gaseous RuCpEt, name: (cyclopentadienyl)(ethyl)ruthenium by G0W0@ωB97X-D3(BJ)//ωB97X-D3(BJ) (remark: not checked against measurements) → ionisation energy of occupied level 19, counted from the highest, degenerate levels grouped 26.8 eV
ferroelectric Pca2_1 HfO$_{2}$(001) film sandwiched between W(110) electrodes under short-circuit conditions, 8 cation planes thick, bcc W strained to fit the film, abrupt single-domain model, polarization counted from cubic fluorite, with 1/2 H added for each outermost cation at its top interface by PBEsol on r2SCAN+rVV10 geometries (remark: not checked against measurements) → Δ[(φ$_{n}$,top + φ$_{n}$,bottom)/2] between polarization states (up − down) -0.12 eV, [E(P↑) − E(P↓)]/A -0.11 J m-2
rutile TiO$_{2}$ codoped with 1 B_Ti and 1 F_O per 16 f.u., most stable configuration found, fully relaxed cell, P1 symmetry, parent rutile axes a ≤ b, monodomain response at 0 K and fixed strain by r2SCAN+rVV10 with PBEsol's Born charges and ε∞ (remark: this method missed its lab check; the rutile cell can't hold a distortion that may lower it; the cell is polar, so this may be a frozen ferroelectric's response; undoped rutile TiO2 comes out much too soft) → dielectric constant along c between fields of ±1 MV/cm 147, P(1 MV/cm) − P(0) along c in the stiffer sense 12.85 μC/cm², W$_{st}$ at 1 MV/cm (along c, stiffer sense) 6.10 J/cm³, induced polarization at 1 MV/cm in the softer direction along the c axis 13.09 μC/cm², ESD at 1 MV/cm (along c, softer polarity) 6.17 J/cm³
reactant complex of the gas-phase abstraction Al(CH3CH(CH3)O)(CH3)2 + Br → Al(CH3CH(CH2)O)(CH3)2 + HBr, doublet state by ωB97X-D3(BJ) → length of the C–H bond that is cleaved in the reaction 1.10 Å, bond order (Mayer) of the C–H bond broken on going from reactants to products 0.97, separation of the bromine and hydrogen atoms between which the reaction forms a bond 3.51 Å, MBO of the Br–H bond that forms in the reaction 0.00
a free-standing (001) film of 6 cation layers cut from monoclinic (P21/c) ZrO2, 2×1 cell, bare, doped with 1 Ba for Zr and 1 O vacancy per 54 Å² cell, dopants in the second cation layer by PBEsol on r2SCAN+rVV10 geometries (remark: not checked against measurements; includes a lasting rearrangement of the host) → solution energy per Ba, taking up rock-salt BaO and giving off monoclinic ZrO$_{2}$ 0.384 eV per Ba, change in vacuum-level offset upon doping (face nearer the dopants minus far face) -0.46 eV
amorphous HfO2 between TaN(001) electrodes with 4.8 more O per nm², O on N's site (0.9 Å outside the electrode's outer plane; nearest its centre are O at 0.0 Å, Hf at 2.1 Å and Ta at 2.2 Å) in a stack by PBEsol on r2SCAN geometries (remark: atoms' shifts narrowly missed their lab check; one small model of the interface; the stack has a lower, rebuilt form) → defect-induced initial-state Hf 4f CLS of a single atom at 3.7 Å from the centre of the defect -0.04 eV
hydroxylated ($\bar{1}$11) face of monoclinic-phase HfO$_{2}$ bearing 2.3 terminal and 2.3 bridging OH groups per square nanometer, surface Hf atom (bonded to 6 O, and to O of the adsorbate; 2.0 Å below the adsorbate-free surface's top heavy atom) beside reacted COS (turned into CHO2S (with OH from the slab, on Hf)), θ = 0.76 nm⁻² by r2SCAN ΔSCF on r2SCAN+rVV10 geometries (remark: its lab check passed, but had no case like this; its calibration, in a metal, may not carry over; other products may be lower; less sure for a transition metal in a compound) → binding energy E$_{b}$ of the hafnium 4f7/2 level with respect to the vacuum level of the surface without adsorbates (calibrated to one measured line) 21.51 eV
amorphous SiO$_{2}$ with 4.1 OH/nm², band of the C-C stretch of CH3 bonded to C (mixed with the N-C stretch of CH2 bonded to C and N; the lower in wavenumber of 2 such; one mode per cell) at the reacting site after the step (O)2Hf(NEtMe)2* + H2O → (O)2Hf(NEtMe)(OH)* + HNEtMe (earlier: Hf(NEtMe)4 binds at O-H and loses NEtMe as HNEtMe, then the grafted group loses NEtMe as HNEtMe to another O-H), cell area 1.5 nm² by r2SCAN+rVV10 (remark: not checked against measurements; one small patch, and a learned potential made the glass; the product may have lower forms) → per-cell infrared absorption intensity for light polarized normal to the surface 0.1 km/mol
zinc oxide (ZnO), Mo-for-Zn substitution, charge +2, spin 1, about C3v symmetry, nucleus: O with 3 Zn at 2.03 Å and 1 Mo at 2.08 Å, 2.08 Å from the atom with the most spin by r2SCAN on HSE06 geometries → ¹⁷O quadrupolar coupling constant C$_{Q}$ -0.95 MHz, atomic spin population (Voronoi partitioning) 0.087 electrons
gas-phase reaction Mo(NH$_{2}$)F$_{5}$ + NH$_{3}$ → Mo(NH$_{2}$)$_{2}$F$_{4}$ + HF by transition-state theory with Eckart tunneling on r2SCAN-D4//ωB97X-D3(BJ) (remark: the same calculation in ωB97M-V missed its lab check on rates) → log10(k$_{∞}$/cm³ molecule⁻¹ s⁻¹) at 100 °C -20.1, log10(k$_{∞}$/cm³ molecule⁻¹ s⁻¹) at 200 °C -18.8, log10(k$_{∞}$/cm³ molecule⁻¹ s⁻¹) at 300 °C -18.0, log10(k$_{∞}$/cm³ molecule⁻¹ s⁻¹) at 400 °C -17.4
gaseous NiCl2(cod), name: dichloro(1,5-cyclooctadiene)nickel by binary-encounter-Bethe (BEB) theory on G0W0 levels//ωB97X-D3(BJ) (remark: not checked against measurements) → total electron-impact ionization cross section at 10 eV 0.0693 Å², total electron-impact ionization cross section at 12 eV 1.26 Å², total electron-impact ionization cross section at 15 eV 4.46 Å², total electron-impact ionization cross section at 20 eV 10.6 Å², total electron-impact ionization cross section at 30 eV 19.9 Å², total electron-impact ionization cross section at 50 eV 27.9 Å²
TaN [P-6m2], Pt migration by the vacancy mechanism, on N's site, paired with a vacancy of N by r2SCAN meta-GGA → platinum Bader net charge in the minimum-energy state -1.26 e, μ(Pt) in the lowest-energy state 0 Bohr magnetons, defect-induced volume change upon relaxation, lowest-energy state 16.6 Å³, minimum Pt-Ta distance in the ground state 2.39 Å, minimum Pt-N distance in the ground state 2.69 Å
surface reaction Ta(CH$_{3}$)$_{3}$Cl$_{2}$_ad → Ta(CH$_{3}$)$_{3}$Cl_ad + Cl_ad on Si-terminated TaSi$_{2}$(10$\bar{1}$2) in the presence of 6.5 coadsorbed I per nm², surface cell area 1.53 nm² by r2SCAN+rVV10//rev-vdW-DF2 (remark: the same calculation in rev-vdW-DF2 missed its lab check on clean surfaces' barriers; the surface itself rearranges; an adsorbed state may be short-lived; the saddle has no imaginary mode on a rigid slab; the layer rearranges into a higher form than its reference, and a lower one may exist; the search may have missed a lower arrangement of the layer; the saddle is mainly another motion than the bond's breaking) → transition-state energy relative to the adsorbed reactant 1.70 eV
cubic yttrium oxide, complex of an O vacancy defect and a Si-for-Y substitution, Y site (6 × O, 2.25–2.33 Å), q = -3 by r2SCAN meta-GGA (remark: such values missed their lab check, which had only other elements) → ΔE$_{B}$(Y 3d) w.r.t. perfect bulk (initial-state approx., 1 atom, 4.5 Å from defect center) -0.94 eV, ΔE$_{B}$(Y 3d) w.r.t. perfect bulk (initial-state approx., 1 atom, 4.6 Å from defect center) -1.08 eV
bixbyite In2O3 [Ia-3], Te on O's site, charge +1, spin 1/2, about C1 symmetry, nucleus: O with 4 In at 2.14 to 2.28 Å, 3.36 Å from the atom with the most spin by HSE06 hybrid DFT (remark: this charge is never the stable one) → p-orbital spin population in the atom's PAW sphere 0.043 electrons
tungsten carbide (WC) [P$\bar{6}$m2], unsupported (11$\bar{2}$0) film with a thickness of 3.06 nm, made, thickness of 21 atomic planes by r2SCAN meta-GGA (remark: not checked against measurements; magnetic here, unlike the bulk, perhaps spuriously) → E − E$_{bulk}$ per atom at 0 K 0.171 eV per atom, energy relative to bulk, normalised to the nominal surface area (T = 0 K) 4.00 J m-2